r²SCAN+rVV10 predicts that NbMoO5Br [P2_1] has a formation energy from the elements of -2.2 eV per atom.

DFT-r2SCAN gives Mg2GaB3 [P-3m1] a crystallographic density Dx of 3.58 g/cc, an E_compound − E_competing phases of 27 meV per atom, a cohesive energy of the solid of 4.28 eV per atom and a DOS at the Fermi level of 0.18 per eV per atom.

DFT-r2SCAN gives Nb5Si3 [P63/mcm] a net magnetic moment μ of 0.0 μB/atom.

r²SCAN+rVV10 gives BaAgP [P4/nmm] a crystallographic density Dx of 6.08 g/cc, an E_compound − E_competing phases of 139 meV per atom, a cohesive energy of the solid of 3.73 eV per atom and a DOS at the Fermi level of 0.02 per eV per atom.